First-principles data

ZrTi4Mn (C2/m, monoclinic)
functional: DFT-r2SCAN
calculated band gap Eg: 0.00 eV

FrLiZnSe2 (I-4m2)
functional: DFT-HSE06
calculated band gap Eg: 2.79 eV

KLiP2O6 (C2/c, monoclinic)
functional: DFT-r2SCAN
calculated band gap Eg: 6.17 eV

Cs2CdSnTe4 (I-42m)
functional: DFT-HSE06
calculated band gap Eg: 1.60 eV